Calculated properties

gaseous RuMe3 (name: trimethylruthenium) was studied in binary-encounter-Bethe (BEB) theory on Hartree-Fock orbitals with an ωB97M-V threshold (remark: not checked against measurements; Hartree-Fock's electronic state may differ from DFT's), where its peak total electron-impact ionization cross section equals 15.1 Å² and its electron energy at the peak of the ionization cross section equals 73 eV.

gaseous GaCl3(PH3) (name: trichloro(phosphine)gallium) was studied in binary-encounter-Bethe (BEB) theory on Hartree-Fock orbitals with an ωB97M-V threshold (remark: not checked against measurements), where its peak total electron-impact ionization cross section equals 16.1 Å² and its electron energy at the peak of the ionization cross section equals 70 eV.

gaseous ZnEt(NEtMe) (name: ethyl(ethylmethylamido)zinc) was studied in binary-encounter-Bethe (BEB) theory on Hartree-Fock orbitals with an ωB97M-V threshold (remark: not checked against measurements), where its peak total electron-impact ionization cross section equals 19.0 Å² and its electron energy at the peak of the ionization cross section equals 76 eV.

Within binary-encounter-Bethe (BEB) theory on Hartree-Fock orbitals with an ωB97M-V threshold, gaseous SiMeI2 (name: diiodo(methyl)silicon) (remark: not checked against measurements) is found to have a peak total electron-impact ionization cross section of 16.5 Å² and an electron energy at the peak of the ionization cross section of 56 eV.

Within binary-encounter-Bethe (BEB) theory on Hartree-Fock orbitals with an ωB97M-V threshold, gaseous HfI (name: hafnium monoiodide) (remark: not checked against measurements; its ionization threshold is unsure; Hartree-Fock's electronic state may differ from DFT's) is found to have a peak total electron-impact ionization cross section of 11.4 Å² and an electron energy at the peak of the ionization cross section of 48 eV.

Within binary-encounter-Bethe (BEB) theory on Hartree-Fock orbitals with an ωB97M-V threshold, gaseous Rh(SiH3)(CO)2 (name: dicarbonyl(silyl)rhodium) (remark: not checked against measurements; Hartree-Fock's electronic state may differ from DFT's) is found to have a peak total electron-impact ionization cross section of 14.9 Å² and an electron energy at the peak of the ionization cross section of 80 eV.

Within binary-encounter-Bethe (BEB) theory on Hartree-Fock orbitals with an ωB97M-V threshold, gaseous Hf(EtCp)(NMe2)2 (name: bis(dimethylamido)(ethylcyclopentadienyl)hafnium) (remark: not checked against measurements; Hartree-Fock's electronic state may differ from DFT's) is found to have a peak total electron-impact ionization cross section of 36.4 Å² and an electron energy at the peak of the ionization cross section of 73 eV.

gaseous AlMe(iBu) (name: isobutyl(methyl)aluminium) was studied in binary-encounter-Bethe (BEB) theory on Hartree-Fock orbitals with an ωB97M-V threshold (remark: not checked against measurements), where its peak total electron-impact ionization cross section equals 17.4 Å² and its electron energy at the peak of the ionization cross section equals 68 eV.

gaseous SnEt2 (name: diethyltin) was studied in binary-encounter-Bethe (BEB) theory on Hartree-Fock orbitals with an ωB97M-V threshold (remark: not checked against measurements), where its peak total electron-impact ionization cross section equals 16.0 Å² and its electron energy at the peak of the ionization cross section equals 65 eV.

Within binary-encounter-Bethe (BEB) theory on Hartree-Fock orbitals with an ωB97M-V threshold, gaseous YCl3(OH2) (name: aquatrichloroyttrium) (remark: not checked against measurements; Hartree-Fock's electronic state may differ from DFT's) is found to have a peak total electron-impact ionization cross section of 15.4 Å² and an electron energy at the peak of the ionization cross section of 72 eV.

Within binary-encounter-Bethe (BEB) theory on Hartree-Fock orbitals with an ωB97M-V threshold, gaseous Ru(EtCp)(CO) (name: carbonyl(ethylcyclopentadienyl)ruthenium) (remark: not checked against measurements; Hartree-Fock's electronic state may differ from DFT's) is found to have a peak total electron-impact ionization cross section of 23.9 Å² and an electron energy at the peak of the ionization cross section of 78 eV.

Within binary-encounter-Bethe (BEB) theory on Hartree-Fock orbitals with an ωB97M-V threshold, gaseous AlOF2 (name: difluorooxoaluminium) (remark: not checked against measurements) is found to have a peak total electron-impact ionization cross section of 5.11 Å² and an electron energy at the peak of the ionization cross section of 110 eV.

Within binary-encounter-Bethe (BEB) theory on Hartree-Fock orbitals with an ωB97M-V threshold, gaseous Hf(NH2)4 (name: tetraamidohafnium) (remark: not checked against measurements; Hartree-Fock's electronic state may differ from DFT's) is found to have a peak total electron-impact ionization cross section of 15.0 Å² and an electron energy at the peak of the ionization cross section of 76 eV.

Within binary-encounter-Bethe (BEB) theory on Hartree-Fock orbitals with an ωB97M-V threshold, gaseous VBr2 (name: vanadium dibromide) (remark: not checked against measurements; Hartree-Fock's electronic state may differ from DFT's; may be too high, from the shift of the highest orbital) is found to have a peak total electron-impact ionization cross section of 13.0 Å² and an electron energy at the peak of the ionization cross section of 58 eV.

Within binary-encounter-Bethe (BEB) theory on Hartree-Fock orbitals with an ωB97M-V threshold, gaseous Pt(OH) (name: hydroxoplatinum) (remark: not checked against measurements; Hartree-Fock's electronic state may differ from DFT's) is found to have a peak total electron-impact ionization cross section of 8.08 Å² and an electron energy at the peak of the ionization cross section of 81 eV.

Within binary-encounter-Bethe (BEB) theory on Hartree-Fock orbitals with an ωB97M-V threshold, gaseous TiI2 (name: titanium diiodide) (remark: not checked against measurements; Hartree-Fock's electronic state may differ from DFT's) is found to have a peak total electron-impact ionization cross section of 15.8 Å² and an electron energy at the peak of the ionization cross section of 50 eV.